| formula | space group | theory | result |
|---|---|---|---|
| LaZn4Si3 | P4/mmm | r²SCAN | imaginary part of the interband dielectric function at 3 eV 19; imaginary part of the interband dielectric function at 5 eV 7.7 |
| TaRhGe | P-6m2 | r²SCAN | imaginary part of the interband dielectric function at 3 eV 20; imaginary part of the interband dielectric function at 5 eV 14 |
| Zn2Ga3Al | P2_1/m | r²SCAN | imaginary part of the interband dielectric function at 0.5 eV 115; imaginary part of the interband dielectric function at 0.75 eV 88; imaginary part of the interband dielectric function at 1 eV 66; imaginary part of the interband dielectric function at 1.25 eV 57; imaginary part of the interband dielectric function at 1.5 eV 50; imaginary part of the interband dielectric function at 2 eV 41 |
| TaNbS4 | P-6m2 | r2SCAN+rVV10 | imaginary part of the interband dielectric function at 0.5 eV 0.85; imaginary part of the interband dielectric function at 0.75 eV 2.2; imaginary part of the interband dielectric function at 1 eV 0.57; imaginary part of the interband dielectric function at 1.25 eV 0.76; imaginary part of the interband dielectric function at 1.5 eV 3.4; imaginary part of the interband dielectric function at 2 eV 4.3 |
| AcHI | R-3m | r2SCAN+rVV10 | imaginary part of the interband dielectric function at 0.5 eV 4.1; imaginary part of the interband dielectric function at 0.75 eV 4.5; imaginary part of the interband dielectric function at 1 eV 3.8; imaginary part of the interband dielectric function at 1.25 eV 3.5; imaginary part of the interband dielectric function at 1.5 eV 5.0; imaginary part of the interband dielectric function at 2 eV 14 |
| Sc2AuAl | Amm2 | r²SCAN | imaginary part of the interband dielectric function at 3 eV 9.2; imaginary part of the interband dielectric function at 5 eV 6.8 |
| Ca4ScHf3As8 | R-3m | r²SCAN | imaginary part of the interband dielectric function at 3 eV 5.6; imaginary part of the interband dielectric function at 5 eV 11 |
| Cu3Al | Pmmn | r²SCAN | imaginary part of the interband dielectric function at 0.5 eV 34; imaginary part of the interband dielectric function at 0.75 eV 25; imaginary part of the interband dielectric function at 1 eV 26; imaginary part of the interband dielectric function at 1.25 eV 17; imaginary part of the interband dielectric function at 1.5 eV 9.1; imaginary part of the interband dielectric function at 2 eV 4.4 |
| La2PdAu3Zn4 | P-4m2 | r²SCAN | imaginary part of the interband dielectric function at 3 eV 5.8; imaginary part of the interband dielectric function at 5 eV 6.6 |
| HfMnSi | P-62m | r²SCAN | imaginary part of the interband dielectric function at 0.5 eV 51; imaginary part of the interband dielectric function at 0.75 eV 36; imaginary part of the interband dielectric function at 1 eV 35; imaginary part of the interband dielectric function at 1.25 eV 26; imaginary part of the interband dielectric function at 1.5 eV 25; imaginary part of the interband dielectric function at 2 eV 22 |
| ScCuAu4Al2 | R-3m | r²SCAN | imaginary part of the interband dielectric function at 3 eV 11; imaginary part of the interband dielectric function at 5 eV 5.6 |
| Sc2ZnIn | P4/mmm | r²SCAN | imaginary part of the interband dielectric function at 0.5 eV 3.0; imaginary part of the interband dielectric function at 0.75 eV 7.0; imaginary part of the interband dielectric function at 1 eV 19; imaginary part of the interband dielectric function at 1.25 eV 30; imaginary part of the interband dielectric function at 1.5 eV 28; imaginary part of the interband dielectric function at 2 eV 20 |